{"compound": "LiCdBr3", "space_group": "R3c", "method": "r2SCAN+rVV10", "energy of formation [eV per atom]": -1.29}